First-principles data

PBEsol gives AuCu4Ag2In2 (C2/m, #12) a formation energy of 0.00 eV atom⁻¹.
PBEsol predicts that GdInSe2 (R-3m) has a formation energy of -1.28 eV atom⁻¹.
PBEsol predicts that Pd2BiSbAs2 (P21, #4) has a formation energy of -0.30 eV atom⁻¹.
PET-OMat-S (machine-learned potential) gives Nb3MoC2N2 (P3m1, #156) a formation energy of -0.62 eV atom⁻¹.
PET-OMat-S (machine-learned potential) predicts that V3W2 (C2/m, #12) has a formation energy of -0.06 eV atom⁻¹.
r2SCAN gives BaCaHgP2 (P1, #1) (P1 order with 64% unlike pairs) a formation energy of -0.95 eV atom⁻¹.
r2SCAN predicts that Ti4N5 (I4/m) has a formation energy of -1.77 eV atom⁻¹.
MACE-MPA-0 (machine-learned potential) predicts that BePb2SnTe4 (P2/m, #10) has a formation energy of -0.17 eV atom⁻¹.
r2SCAN predicts that Sc6PBi5 (C2/m, #12) has a formation energy of -0.96 eV atom⁻¹.
PET-OMAD-S+D3(BJ) (machine-learned potential) predicts that AgCuHgSiS4 (I-4, #82) has a formation energy of -0.45 eV atom⁻¹.
LDA gives K4In4As3P (P1) (remark: doubtful: it includes the strain energy of another functional's geometry) a formation energy of -0.43 eV atom⁻¹.
PET-MAD-S 1.6 (machine-learned potential) gives BaInAlF6 (P312, #149) a formation energy of -3.43 eV atom⁻¹.
PET-OMat-S (machine-learned potential) predicts that MnCo5Ga6 (Immm) has a formation energy of -0.22 eV atom⁻¹.
PBEsol gives CdHg2Zn2Se5 (R3m, #160) a formation energy of -0.42 eV atom⁻¹.
LDA gives Ba2ScMoO6 (Fm-3m, #225) (remark: doubtful: it includes the strain energy of another functional's geometry) a formation energy of -3.23 eV atom⁻¹.
PBEsol+D3(BJ) gives C3H20N4Se10 (Fmm2) (remark: doubtful: it includes the strain energy of another functional's geometry) a formation energy of -0.07 eV atom⁻¹.
PBEsol gives FeBiO4 (I41/a, #88) a formation energy of -1.10 eV atom⁻¹.
PBEsol gives Ru2RhNi2Pt5 (R-3m, #166) a formation energy of 0.22 eV atom⁻¹.
SevenNet-l3i5 (machine-learned potential) gives TiAu2Al (P4/mmm, #123) (remark: doubtful: it relaxed to a cell whose proportions differ from the given one's by over 8%) a formation energy of -0.43 eV atom⁻¹.
SevenNet-0 (machine-learned potential) predicts that Na2SiSe3 (Cmc21, #36) has a formation energy of -0.85 eV atom⁻¹.
r2SCAN-L gives MgCrRh2 (P4/mmm, #123) a formation energy of -0.30 eV atom⁻¹.
HSE06 predicts that Sc4Sb2AsP (P-3m1, #164) has a formation energy of -1.38 eV atom⁻¹.
MACE-MPA-0 (machine-learned potential) gives MnAu4Zn3 (I4/mmm, #139) a formation energy of -0.18 eV atom⁻¹.
PBEsol gives RuAgCo (P3m1, #156) (remark: doubtful) a formation energy of 0.32 eV atom⁻¹.